First-principles data

scalar-relativistic ωB97M-V run on pair of neutral Hf and Ta atoms in vacuum, lowest state found, head-on (180° c.m. scattering), c.m. energies (remark: not checked against measurements; lacks spin-orbit coupling, which matters here) finished: minimum interatomic separation R_min in a collision at 1 eV = 1.877 Å, minimum interatomic separation R_min in a collision at 3 eV = 1.788 Å, minimum interatomic separation R_min in a collision at 10 eV = 1.627 Å, minimum interatomic separation R_min in a collision at 30 eV = 1.430 Å, minimum interatomic separation R_min in a collision at 100 eV = 1.189 Å
harmonic transition-state theory on rev-vdW-DF2 run on reaction Al(C2H5)3* + TiCpCl3* → Al(C2H5)3Cl* + TiCpCl2* on Al-terminated Al3Ti(110) (remark: this method missed its lab check on barriers; no saddle was found on the path; a reactant or product has no intact minimum) finished: log10 of the backward rate constant in site⁻¹ s⁻¹ at 300 °C and unit coverages = 3.5
rev-vdW-DF2 on r2SCAN+rVV10 geometries run on vitreous La2Si2O7, reaction Si-O + H2O → Si-OH + H-O of one molecule with one Si-O bond, via the lowest-energy TS located among the bonds studied (remark: barely checked against measurements; a learned potential made the glass; probably about 0.2 eV too low, to judge by coupled cluster on molecules; the search is unsure in glasses with a metal; the attacked bond doesn't fully break; includes the molecule's move from another atom, where it may react more easily) finished: ETS − E(lowest state of the molecule beside the bond) = 0.43 eV
HSE06 on r2SCAN+rVV10 geometries run on a free-standing (001) film of 6 cation layers cut from polar orthorhombic (Pca21) Hf0.5Zr0.5O2, polar axis c, Hf and Zr in alternate planes, with 1 × (OH⁻ added on the positive face and H⁺ added on the negative face) per 26 Å² cell (remark: not checked against measurements; sensitive to the arrangement of H; the k-mesh can miss a band edge) finished: IE (positive polar face) = 7.27 eV, ionization potential of the negatively polarized surface = 7.08 eV, electron affinity (EA) on the face with positive polarisation charge = 2.24 eV, EA (negative polar face) = 2.05 eV, computed band gap (counting any surface states) = 5.03 eV
r2SCAN+rVV10 run on fluorinated bixbyite Y2O3(111) surface (3.1 bridging F/nm²), surface O atom (bonded to 4 Y; 1.8 Å below the surface's top heavy atom; one of 12 alike) finished: shortest O–Y bond = 2.23 Å, O-Y bond length (max) = 2.35 Å
DD-PBE0 on HSE06 geometries run on sinoite (N2OSi2), nitrogen–hydrogen defect pair (N_{O}–H_{i}), charge -1, spin 1/2, about Cs symmetry, nucleus: N with 3 Si at 1.71 to 1.76 Å, 1.76 Å from the atom with the most spin, mean of 2 alike (remark: this charge is never the stable one) finished: ¹⁴N isotropic hyperfine coupling constant = 30.5 MHz, nitrogen-14 anisotropic hyperfine parameter (A∥ − a)/2 = 0.93 MHz, ¹⁴N NQCC = -2.21 MHz, local spin population from Voronoi analysis = 0.043 electrons
LAK on r2SCAN geometries run on amorphous In-Ga-Zn oxide (In:Ga:Zn = 4:1:1), In atom (bonded to 5 O; to 6 O without the defect; 3.71 Å from the defect) at an O vacancy (charge +2; the missing O was bonded to 2 In and 2 Zn; nearest metals In at 2.0 Å, Zn at 2.4 Å, In at 2.7 Å, Zn at 2.8 Å and In at 3.4 Å) (remark: such values missed their lab check, which had only other elements; a learned potential made the glass; includes a lasting rearrangement of the glass; the sign means little, as η is near 1) finished: ¹¹⁵In NQCC (C_Q) = -100 MHz
RPBE//rev-vdW-DF2 run on Ti(CH3)(NH)Cl3* dissociation into Ti(CH3)Cl3* and NH* on the N/Ti-terminated TiN(100) surface (remark: this method puts whole depositions too far uphill) finished: reaction energy with each species adsorbed separately = 0.51 eV
ωB97M-V//ωB97X-D3(BJ) run on V(OH)⁺ + OH + 2e⁻ channel in electron ionization of gas-phase V(OH)2 (remark: not checked against measurements) finished: thermochemical threshold Eth(0 K) = 11.86 eV
rev-vdW-DF2 with HSE06 band edges run on tetragonal O2Zr, yttrium incorporated on the zirconium sublattice (Y_{Zr}), Δμi = 0 for all elements, relative to the elemental phases (remark: not checked against measurements) finished: ΔHf (EF = E_VBM + Eg/2) = 0.39 eV, most stable charge state with the Fermi level at midgap = -1 e
r2SCAN molecular dynamics run on (2×1)-reconstructed Si0.5Ge0.5(100) surface with every dimer atom capped by a single Cl, one impact of a neutral 25 eV Ar atom, projectile launched perpendicular to the surface, aimed to miss chlorine at height 1.9 Å by 1.58 Å and silicon at depth 2.5 Å by 1.82 Å, 0 K substrate, negative depths lie above the highest host atom (remark: the total energy wasn't well conserved; one trajectory, not a mean) finished: ΔPE at 394.2 fs = 9.75 eV, ΔPE at 562.2 fs = 8.10 eV
GGA-PBEsol run on adsorbate-free Ru(0001), band of the in-plane vibration of H bonded to three Ru (the lower in wavenumber of 2 such; one mode per cell) at the reacting site before the step Me* + H* → CH4 (earlier: CH4 dissociates at a bond to H), cell area 1.0 nm² (remark: such values missed their lab check in r2SCAN+rVV10) finished: harmonic frequency ω = 777 cm^-1
PBE0-D3(BJ)/SMD//B3LYP-D4 run on Si-H bond cleavage in SiH(GeH3)2-H (SiGe cluster model) by aqueous HF, with 3 extra explicit water molecules and 1 M etchant, via an associative route (remark: this method missed its lab check; the change with temperature is unreliable) finished: decadic logarithm of the Eyring–Polanyi rate per bond in s⁻¹ at 80 °C with etchant at 1 mol dm⁻³ = -0.2
ωB97M-V//r2SCAN+rVV10 run on amorphous HfO2 with 6.7 OH per nm², (3-aminopropyl)triethoxysilane adsorbed, 1.19 nm² cell (remark: not checked against measurements; one patch of a glass that a learned potential made) finished: molecular adsorption energy (negative if bound) = -2.19 eV
r²SCAN run on diamond-cubic Ge, substitutional nitrogen dopant (N_{Ge}), total magnetic moment 0 μB for q = +1 and 1 μB for q = 0 (remark: such values missed their lab check) finished: lattice relaxation energy in charge state +1, starting from the relaxed structure of charge state 0 = 0.03 eV, Huang–Rhys factor on the q = +1 potential energy surface, starting from the q = 0 structure = 1.3, effective harmonic phonon energy of the q = +1 potential energy curve in the +1/0 configuration coordinate diagram = 19 meV, lattice relaxation energy in charge state 0, starting from the relaxed structure of charge state +1 = 0.02 eV, Huang–Rhys factor on the q = 0 potential energy surface, starting from the q = +1 structure = 1.3, effective harmonic phonon energy of the q = 0 potential energy curve in the +1/0 configuration coordinate diagram = 19 meV
r²SCAN run on amorphous InGaZnO4 of low density (4.75 g/cm³), O atom (bonded to 1 Ga and 2 Zn; 3.64 Å from the defect) at interstitial H (charge +1; as a hydroxyl; nearest metals Ga at 2.4 Å, In at 2.7 Å, Ga at 3.3 Å, Zn at 3.5 Å and Ga at 3.7 Å) (remark: such values missed their lab check; a learned potential made the glass) finished: ¹⁷O quadrupole coupling constant (C_Q) = 4.66 MHz, η (EFG) = 0.49